{"formula": "Sn₃CuSr₃", "sg": "P1̄", "case": "neutral hydrogen interstitial defect (Hᵢ), 28-atom host supercell, chemical potentials taken from the elemental phases", "xc": "optB88-vdW", "remark": "doubtful: it includes the strain energy of another functional's geometry", "formation enthalpy [eV]": -0.13}